{"formula": "outward diffusion of N at the Al-terminated RuAl(100) surface", "case": "the most weakly bound atom of an adsorbed layer of 5.6 N atoms/nm² (4 per cell), with the others left on the surface, from its most stable site up to 2.15 Å deep to that on the surface", "xc": "r2SCAN+rVV10 on rescaled rev-vdW-DF2 geometries", "remark": "not checked against measurements; metastable, as a structure with another adatom moved lies lower; the saddle leads to a state with another adatom moved; not the effective barrier, as the route passes a lower minimum that would trap the atom", "ETS − EIS without zero-point energy [eV]": 0.42}